BaAg2SiS4 (I222), (010) slab / r²SCAN+rVV10 / surface energy 0.50 J/m^2
Li3Be2PbAs (P-4m2), no spin / r²SCAN / E_f -0.21 eV/atom
V5GaC2 (Immm), (011) slab / r²SCAN / surface energy 2.59 J/m^2
orthorhombic LaBCO / r²SCAN+rVV10 / V/N 13.6 Å3/atom